DFT results

[PW6B95-D3(BJ)//ωB97X-D3(BJ)] the gas-phase ligand exchange Ir(EtCp)(chd) + Al(CH3)3 → Ir(CH3)(chd) + Al(EtCp)(CH3)2, chd: 1,3-cyclohexadiene (remark: not checked against measurements): enthalpy change at 298 K from the separated reactants to the singlet activated complex of step 1 of 2 = 75.7 kJ/mol
[PBE0-D3(BJ)//ωB97X-D3(BJ)] gas-phase ligand exchange Rh(C2H4)2Cp + AlCl3 → Rh(C2H4)2Cl + AlCpCl2 (remark: not checked against measurements; a lower saddle may exist): enthalpy change at 298 K from the separated reactants to the singlet activated complex of step 1 of 2 = -5.0 kJ/mol
[ωB97M-V//ωB97X-D3(BJ)] gas-phase formation of Pt(CH₂CHCH₂)(SiH₃) and SiH₃CH₂CHCH₂ from Pt(CH₂CHCH₂)₂ and Si₂H₆ by silylation (remark: not checked against measurements): enthalpy change at 298 K from the separated reactants to the singlet activated complex of step 1 of 2 = 39.9 kJ/mol
[PBE0-D3(BJ)//ωB97X-D3(BJ)] gas-phase protolysis Ru(C2H5)Cp(CO)2 + HCOOH → Ru(HCOO)Cp(CO)2 + C2H6 (remark: the same calculation in ωB97M-V missed its lab check on activation energies; one step's saddle wasn't found in DFT): enthalpy change at 298 K from the separated reactants to the singlet activated complex of step 1 of 2 = 100.2 kJ/mol
[ωB97M-V//ωB97X-D3(BJ)] the gas-phase protolysis PtCl2(CO)2 + CH3OH → Pt(CH3O)Cl(CO)2 + HCl (remark: this method missed its lab check on activation energies; one step's saddle wasn't found in DFT): enthalpy change at 298 K from the separated reactants to the singlet activated complex of step 1 of 2 = 87.4 kJ/mol
[PBE0-D3(BJ)//ωB97X-D3(BJ)] the gas-phase silylation Rh(CH2CHCH2)(CO)2 + SiH4 → Rh(SiH3)(CO)2 + CH3CHCH2 (remark: not checked against measurements): enthalpy change at 298 K from the separated reactants to the singlet activated complex of step 2 of 2 = 39.6 kJ/mol
[PW6B95-D3(BJ)//ωB97X-D3(BJ) (ωB97X-V for some structures)] gas-phase oxidative addition Ru(cymene) + H2 → RuH2(cymene), cymene: p-cymene (remark: the same calculation in ωB97M-V missed its lab check on activation energies; DFT didn't confirm the whole path): ΔHTS (T = 298 K, triplet, step 2/2, rel. to separated reactants) = -57.7 kJ/mol
[PW6B95-D3(BJ)//ωB97X-D3(BJ) (ωB97X-V for some structures)] exchange reaction WOCl₄(g) + AlH₃(g) → WH(O)Cl₃(g) + AlH₂Cl(g) (remark: not checked against measurements): enthalpy change at 298 K from the separated reactants to the singlet activated complex of step 2 of 2 = -85.1 kJ/mol
[r2SCAN-D4//ωB97X-D3(BJ)] gas-phase conversion of Ru(dmbd)(CO)₂ into RuH(dmbd)(CH₃)(CO)₂ through oxidative addition of CH₄, dmbd: 2,3-dimethylbutadiene (remark: the same calculation in ωB97M-V missed its lab check on activation energies): enthalpy change at 298 K from the separated reactants to the singlet activated complex of step 1 of 2 = 36.2 kJ/mol
[PW6B95-D3(BJ)//ωB97X-D3(BJ)] the gas-phase silylation Rh(hfac)(CO)2 + SiH4 → Rh(SiH3)(CO)2 + Hhfac, Hhfac: hexafluoroacetylacetone (enol), hfac: hexafluoroacetylacetonate (remark: not checked against measurements; DFT didn't confirm the whole path; the saddle lies below the separated products; a lower saddle may exist; part of the path wasn't followed, so the barrier may be higher): enthalpy change from the separated reactants to the singlet activated complex at 298 K = 105.8 kJ/mol
[PW6B95-D3(BJ)//ωB97X-D3(BJ)] the gas-phase silylation PtCl2(CO)2 + Si2H6 → Pt(SiH3)Cl(CO)2 + SiH3Cl (remark: not checked against measurements; a run didn't converge; a far lower saddle may exist): enthalpy change at 298 K from the separated reactants to the singlet activated complex of step 1 of 2 = 104.9 kJ/mol
[r2SCAN-D4//ωB97X-D3(BJ)] exchange reaction Ga(CH₃)₃(g) + TiCl₄(g) → Ga(CH₃)₂Cl(g) + Ti(CH₃)Cl₃(g) (remark: not checked against measurements; a lower saddle may exist): enthalpy change at 298 K from the separated reactants to the singlet activated complex of step 2 of 2 = 12.5 kJ/mol